crystal	space group	system	method	remark	result
cubic perovskite BaNbO$_{3}$	Pm$\bar{3}$m, cubic	-	DFT-LDA	-	density of electronic states g(E) within roughly 0.4 eV on either side of the Fermi level 0.250 states/eV per atom
Sn4Pb2SiC	I-4	-	DFT-LDA	-	density of electronic states g(E) within roughly 0.4 eV on either side of the Fermi level 0.218 states/eV per atom; polycrystalline shear modulus in the Voigt-Reuss-Hill approximation 33.78 GPa; Hill Young's modulus E$_{H}$ 85.18 GPa; maximum zone-centre vibrational frequency of the computational cell 522.8 cm⁻¹; Sn$_{2}$PbSi–Sn$_{2}$PbC mixing energy (I$\bar{4}$2d endmembers as reference) 1.474 meV per atom; VRH Poisson's ratio 0.261
NbTa2	Fd-3m	-	r2SCAN+D3(BJ)-ATM	-	density of electronic states g(E) within roughly 0.4 eV on either side of the Fermi level 1.119 states/eV per atom
intermetallic RuRh$_{2}$In$_{2}$Ga	I4/mmm, tetragonal	-	r2SCAN meta-GGA	-	density of electronic states g(E) within roughly 0.4 eV on either side of the Fermi level 0.351 states/eV per atom; maximum zone-centre vibrational frequency of the computational cell 234.9 cm⁻¹; RuRh$_{2}$Ga$_{3}$–RuRh$_{2}$In$_{3}$ mixing energy (P4/mmm endmembers as reference) 41.46 meV per atom
WNbS$_{2}$Se$_{2}$	Amm2, orthorhombic	-	GFN1-xTB (tight binding)	doubtful: it relaxed to a cell whose proportions differ from the given one's by over 8%	density of electronic states g(E) within roughly 0.4 eV on either side of the Fermi level 0.614 states/eV per atom; maximum zone-centre vibrational frequency of the computational cell 348.3 cm⁻¹
intermetallic CrPt$_{4}$Pd	Pmmm, orthorhombic	-	r2SCAN+rVV10	-	density of electronic states g(E) within roughly 0.4 eV on either side of the Fermi level 1.118 states/eV per atom; spin polarization near E$_{F}$ 36.03 %; largest local magnetic moment (spin contribution) 2.973 Bohr magnetons
yttrium bismuth oxide Y$_{6}$BiO$_{12}$	R$\bar{3}$, rhombohedral	-1.6% [0001] uniaxial strain	r2SCAN meta-GGA	-	density of electronic states g(E) within roughly 0.4 eV on either side of the Fermi level 0.572 states/eV per atom; strain-induced change in total energy 2.397 meV per atom; σ$_{uniaxial}$ (tensile > 0) -3.469 GPa
HfZr2Ta3Mn6	Cmmm	-	r2SCAN meta-GGA	-	density of electronic states g(E) within roughly 0.4 eV on either side of the Fermi level 0.729 states/eV per atom; spin polarization near E$_{F}$ -51.28 %; maximum zone-centre vibrational frequency of the computational cell 276.5 cm⁻¹; largest local magnetic moment (spin contribution) 0.561 Bohr magnetons; HfTaMn$_{2}$–ZrTaMn$_{2}$ mixing energy (P4/mmm endmembers as reference) 0.514 meV per atom